Calculated properties

| formula | symmetry | theory | result |
|---|---|---|---|
| HgCN2 | P21/c | HSE06+BSE | binding energy of the lowest direct exciton 0.537 eV; refractive index at 589 nm with excitons 2.342 |
| Na2MgC2O6 | R-3m, #166 | DFT-PBEsol | hole mass (harmonic mean over directions) 1.709 m_e |